Task: estimate the HSE12+SOC result for Ag$_{2}$Pt$_{2}$ScY (#6) (remark: doubtful: it includes the strain energy of another functional's geometry).
Answer: excess enthalpy over a mechanical mixture of Cmcm YPtAg and Cmcm ScPtAg 18.95 meV per atom